{"formula": "one H sitting in an O vacancy of amorphous In-W oxide having In:W = 14:1", "case": "H bound to a pair of In atoms at distances of 1.79 and 2.08 Å, q = -1, no O closer to H than the one at 2.34 Å", "xc": "r²SCAN", "remark": "a learned potential made the glass; this method's wavenumbers just missed their lab check", "frequency of the highest harmonic H mode [cm-1]": 1515, "q_Bader(H) [e]": -0.42}
{"formula": "interstitial H in amorphous In2O3 (in cells of 150 atoms)", "case": "charge -1, with H bonded to In at 1.81 Å, In at 1.92 Å, and 2.57 Å from the nearest O", "xc": "r²SCAN", "remark": "a learned potential made the glass; this method's wavenumbers just missed their lab check", "frequency of the highest harmonic H mode [cm-1]": 1708, "q_Bader(H) [e]": -0.43}
{"formula": "one H sitting in an O vacancy of amorphous In-Nb oxide having In:Nb = 5:1", "case": "H bound to a pair of In atoms at distances of 1.73 and 2.40 Å, q = -1, no O closer to H than the one at 2.28 Å", "xc": "r²SCAN", "remark": "a learned potential made the glass; this method's wavenumbers just missed their lab check", "frequency of the highest harmonic H mode [cm-1]": 1805, "q_Bader(H) [e]": -0.40}
{"formula": "H_i defect in amorphous In-Mg-Zn oxide, cation ratio In:Mg:Zn = 3:1:2", "case": "H bound to a pair of In atoms at distances of 1.78 and 1.81 Å, q = -1, no O closer to H than the one at 2.44 Å", "xc": "r²SCAN", "remark": "a learned potential made the glass; this method's wavenumbers just missed their lab check", "frequency of the highest harmonic H mode [cm-1]": 1936, "q_Bader(H) [e]": -0.44}